Computed values

Crystal, Theory, Remark, Result
amorphous Sn61Ga32Ge7 oxide, r²SCAN+rVV10, a learned potential made the glass, density 6.151 g/cm^3; modulus of elasticity 126 GPa; average coordination number of the cations 5.45; mean bond distance 2.009 Å; formation energy relative to the pure elements -1.80 eV/atom
glassy Hf0.68La0.16Sr0.16O1.76, r²SCAN+rVV10, a learned potential made the glass, density 7.901 g/cm^3; modulus of elasticity 113 GPa; average coordination number of the cations 6.36; mean bond distance 2.250 Å; formation energy relative to the pure elements -3.69 eV/atom
glassy Al0.45Hf0.37Si0.18O1.775, r²SCAN+rVV10, a learned potential made the glass, density 5.598 g/cm^3; modulus of elasticity 124 GPa; average coordination number of the cations 5.14; mean bond distance 1.922 Å; formation energy relative to the pure elements -3.34 eV/atom
glassy In0.45Sn0.35Zn0.2O1.575, r²SCAN+rVV10, a learned potential made the glass, density 6.587 g/cm^3; modulus of elasticity 114 GPa; average coordination number of the cations 5.49; mean bond distance 2.101 Å; formation energy relative to the pure elements -1.74 eV/atom
amorphous Si56Mg38Al6 oxide, r²SCAN+rVV10, a learned potential made the glass, density 2.734 g/cm^3; modulus of elasticity 92.5 GPa; average coordination number of the cations 4.40; mean bond distance 1.817 Å; formation energy relative to the pure elements -2.99 eV/atom
glassy In0.4Zn0.39Sn0.21O1.41, r2SCAN, a learned potential made the glass, zero-frequency dielectric constant 15.5
glassy Al0.5La0.4Si0.1O1.55, r2SCAN, a learned potential made the glass, energy of formation (E_form) -3.372 eV/atom
glassy Sb15Si19Te66, r²SCAN+rVV10, a learned potential made the glass, density 5.038 g/cm^3; modulus of elasticity 18.7 GPa; mean coordination 2.60; mean bond distance 2.677 Å; formation energy relative to the pure elements 0.0135 eV/atom
glassy Ge34Se54Sn12, r2SCAN, a learned potential made the glass, zero-frequency dielectric constant 22.9
amorphous Si60Na30Zr10 oxide, r²SCAN+rVV10, a learned potential made the glass, density 2.699 g/cm^3; modulus of elasticity 64.0 GPa; average coordination number of the cations 4.58; mean bond distance 1.971 Å; formation energy relative to the pure elements -2.92 eV/atom
glassy In19Sb33Te48, r²SCAN+rVV10, a learned potential made the glass, density 5.947 g/cm^3; modulus of elasticity 25.9 GPa; mean coordination 3.04; mean bond distance 2.895 Å; formation energy relative to the pure elements -0.106 eV/atom
amorphous In38Sn38Zn24 oxide, r²SCAN+rVV10, a learned potential made the glass, density 6.558 g/cm^3; modulus of elasticity 116 GPa; average coordination number of the cations 5.50; mean bond distance 2.099 Å; formation energy relative to the pure elements -1.73 eV/atom
melt-quenched amorphous B33Fe60Nb7, r2SCAN, a learned potential made the glass, density 7.177 g/cm^3; mean coordination 11.7; mean bond distance 2.422 Å; formation energy relative to the pure elements -0.0523 eV/atom
"glassy AlZrHfSiOxNy (Al:Zr:Hf:Si = 59:26:10:5, O:N = 54:46)", r²SCAN+rVV10, a learned potential made the glass, density 4.657 g/cm^3; modulus of elasticity 165 GPa; average coordination number of the cations 4.82; mean bond distance 1.976 Å; formation energy relative to the pure elements -2.42 eV/atom
glassy Hf0.75Sc0.25O1.875, r²SCAN+rVV10, a learned potential made the glass, density 8.212 g/cm^3; modulus of elasticity 139 GPa; average coordination number of the cations 6.24; mean bond distance 2.104 Å; formation energy relative to the pure elements -3.75 eV/atom
amorphous Hf oxynitride with 45% N, r²SCAN+rVV10, a learned potential made the glass, density 9.818 g/cm^3; modulus of elasticity 161 GPa; average coordination number of the cations 5.93; mean bond distance 2.131 Å; formation energy relative to the pure elements -2.77 eV/atom
amorphous Fe62B22Ta8W8, r2SCAN, a learned potential made the glass, density 9.779 g/cm^3; mean coordination 12.0; mean bond distance 2.515 Å; formation energy relative to the pure elements 0.0630 eV/atom
amorphous La57Ti28Al15 oxide, r²SCAN with HSE06's shift, a learned potential made the glass, calculated Tauc gap 4.79 eV; refractive index at a wavelength of 633 nm 2.062
glassy Hf0.93Zr0.07O2, r²SCAN with HSE06's shift, a learned potential made the glass, calculated Tauc gap 5.39 eV; refractive index at a wavelength of 633 nm 2.104
glassy Hf0.76Mg0.19La0.05O1.785, r2SCAN, a learned potential made the glass, zero-frequency dielectric constant 18.9
amorphous In77Sn18Zr5 oxide, r²SCAN with HSE06's shift, a learned potential made the glass, refractive index at a wavelength of 633 nm 2.121
glassy Ge12Se38Si50, r2SCAN, a learned potential made the glass, zero-frequency dielectric constant 11.2
glassy Al0.53Y0.47O1.5, r²SCAN+rVV10, a learned potential made the glass, density 4.204 g/cm^3; modulus of elasticity 126 GPa; average coordination number of the cations 5.35; mean bond distance 2.086 Å; formation energy relative to the pure elements -3.53 eV/atom
"glassy SiAlOxNy (Si:Al = 94:6, O:N = 6:94)", r²SCAN+rVV10, a learned potential made the glass, density 3.033 g/cm^3; modulus of elasticity 254 GPa; average coordination number of the cations 4.02; mean bond distance 1.744 Å; formation energy relative to the pure elements -1.20 eV/atom
glassy As27S5Se68, r2SCAN, a learned potential made the glass, zero-frequency dielectric constant 10.9
glassy Si0.68B0.26P0.06O1.9, r²SCAN with HSE06's shift, a learned potential made the glass, calculated Tauc gap 8.27 eV; refractive index at a wavelength of 633 nm 1.471
amorphous Zr31Ti28Al26Hf15 oxide, r2SCAN, a learned potential made the glass, zero-frequency dielectric constant 20.3
"glassy SiCaAlBOxNy (Si:Ca:Al:B = 54:20:16:10, O:N = 72:28)", r²SCAN+rVV10, a learned potential made the glass, mean bond distance 1.887 Å; formation energy relative to the pure elements -2.49 eV/atom
glassy S45Sb40Te15, r²SCAN+rVV10, a learned potential made the glass, density 4.616 g/cm^3; modulus of elasticity 20.6 GPa; mean coordination 2.52; mean bond distance 2.601 Å; formation energy relative to the pure elements -0.159 eV/atom
melt-quenched amorphous B26Fe62Si12, r2SCAN, a learned potential made the glass, density 6.721 g/cm^3; mean coordination 11.7; mean bond distance 2.416 Å; formation energy relative to the pure elements -0.0423 eV/atom
"glassy Si–C–H (46 at.% Si, 44 at.% C and 10 at.% H, 2.535 g/cc)", r²SCAN+rVV10, a learned potential made the glass, modulus of elasticity 222 GPa; mean bond distance 1.934 Å; formation energy relative to the pure elements 0.156 eV/atom; pressure P -7.5 GPa
glassy Si0.67C0.19N0.14 (2.342 g/cc), r²SCAN+rVV10, a learned potential made the glass, modulus of elasticity 137 GPa; mean bond distance 2.075 Å; formation energy relative to the pure elements 0.0371 eV/atom; pressure P -5.9 GPa